{"formula": "the reaction Mo((CH3)3CN)2(N(CH3)2)2* → Mo(CH3C(CH2)(CH3)N)((CH3)3CN)(N(CH3)2)2* + H* on Mo(110) precovered with 24.0 B per nm²", "case": "1.75 nm² cell", "xc": "optB88-vdW//rev-vdW-DF2", "remark": "the same calculation in rev-vdW-DF2 missed its lab check on clean surfaces' barriers; the search may have missed a lower arrangement of the layer", "ETS − EIS, with the adsorbed reactant as initial state [eV]": 1.61, "energy of the activated complex relative to the reactant in the gas phase [eV]": -2.49}